r²SCAN+U gives orthorhombic MoNiO9P2 (#62) a calculated direct gap Eg^dir of 1.54 eV. r²SCAN+rVV10 gives rhombohedral HgSe26Sn13 (#148) an elongation ratio of the Wulff shape of 1, an equilibrium morphology flatness of 2.5, a surface area fraction of the dominant form on the equilibrium crystal shape of 50 %, an area-averaged γ of the equilibrium crystal shape (ECS) of 0.30 J/m^2, a 5 nm particle formation energy of -0.328 eV atom⁻¹ and an equilibrium morphology sphericity of 0.81. r²SCAN+rVV10 predicts that monoclinic As2Se3 (#12) has a magnetic moment of 0.00 μB/atom. r²SCAN+rVV10 predicts that trigonal Ca2InNTl3 (#156) has a volumetric mass density of 7.94 g cm⁻³, a cohesive energy per atom of 3.17 eV atom⁻¹ and a DOS at EF of 0.32 per eV per atom.